Calculated properties

When randomly distributed Re_Al substitutional defects in ReAl6 (Cmcm, no. 63) (concentration 7% on the aluminum sublattice, 6.1 per 100 sites overall) is calculated with PBEsol (remark: the perfect host distorts too; many defects may have changed form on relaxing), the typical Re–Re nearest-neighbor distance is 2.69 Å, the typical nearest-neighbor distance from Re to Al is 2.52 Å and the typical Al–Al nearest-neighbor distance is 2.68 Å.

We ran PBE0-D3(BJ) on the gas-phase reaction Co(MeCp)(CO)2 + NH3 → Co(NH2)(CO)2 + MeCpH (remark: not checked against measurements; a ground state's spin is unsure) and found that its reaction enthalpy at 298 K is 176.3 kJ mol⁻¹ and its ΔS(298 K, 1 bar) for the reaction is 72 J/(mol K).